Task: estimate the DFT (r2SCAN) result for Zr2Co3Cu (P63/mmc).
Answer: principal component of the electric field gradient at the zirconium site -1.35 ×10²¹ V/m², η of the EFG at Zr 0.00, magnitude of CQ(Zr) 5.76 MHz, highest nuclear quadrupole resonance frequency of zirconium 1.73 MHz, principal component of the electric field gradient at the cobalt site 1.55 ×10²¹ V/m² and η of the EFG at Co 0.08

Task: estimate the DFT (r2SCAN) result for InZnTiMg (Pmmm, No. 47).
Answer: principal component of the electric field gradient at the indium site 12.9 ×10²¹ V/m², η of the EFG at In 0.51, magnitude of CQ(In) 241 MHz and highest nuclear quadrupole resonance frequency of indium 39.2 MHz